DFT results

crystal & space group & case & theory & remark & Θ$_{D}$ (elastic) [K] \\
\hline
Tl2MnGeTe4 & I-42m & - & GGA-PBEsol & - & 143.4 \\
Cs$_{2}$Se$_{5}$ & C2/m & - & GGA-PBEsol & - & 136.0 \\
ordered In$_{0.8}$Al$_{0.2}$P$_{0.6}$Sb$_{0.4}$ & Imm2 & - & MACE-MPA-0 (machine-learned potential) & - & 242.7 \\
ordered NbPdGe$_{0.5}$Si$_{0.5}$ & Pmc2$_{1}$ & - & r²SCAN & - & 395.5 \\
In2Al3P4Sb & Imm2 & on the lattice of In2Al3As4Sb & GGA-PBEsol & - & 346.5 \\
YAgGa & C2/m & - & HSE & - & 300.6 \\
Ir$_{2}$Pb$_{5}$ & C2/c & - & r²SCAN & - & 141.8 \\
ordered Hf$_{0.25}$Zr$_{0.75}$S$_{1.5}$Se$_{0.5}$ & R$\bar{3}$m & - & r²SCAN & - & 289.7 \\
CaCu$_{2}$Al & R$\bar{3}$m & - & r²SCAN & - & 355.1 \\
HfCd & P4/nmm & - & r²SCAN & - & 224.9 \\
Nb$_{3}$WCo$_{2}$Si$_{4}$ & C2 & - & GGA-PBEsol & - & 565.8 \\
Au$_{2}$HgSiS$_{3}$Se & Cm & - & GGA-PBEsol & doubtful & 120.6 \\
RbNaPb2P2 & P3m1 & - & GGA-PBEsol & - & 173.6 \\
NpN & Fm$\bar{3}$m & - & LDA & - & 329.6 \\
BaAu$_{2}$ & Cmmm & - & r²SCAN & - & 147.2 \\
ScIrRu$_{2}$ & P4/mmm & - & GGA-PBEsol & - & 377.5 \\